Ta2Pd3 (space group I4/mmm) was studied in HSE06, where its electronic density of states near the Fermi level (within about 0.4 eV) equals 0.523 states/eV per atom.

A neutral H interstitial in Sc4Ru3Co (space group I4/mmm) (32-atom cell) was studied in r2SCAN+rVV10+SOC, where its electronic density of states near the Fermi level (within about 0.4 eV) equals 0.699 states/eV per atom.